First-principles data

At the DFT (r2SCAN) level, MgZnGe<sub>2</sub>O<sub>6</sub> in C2/c, No. 15 (at the lattice parameters of MgZnSi<sub>2</sub>O<sub>6</sub>) shows a mean nearest-neighbour distance of 1.774 angstrom and a mean Ge-site bond distance (CN = 4) of 1.745 angstrom.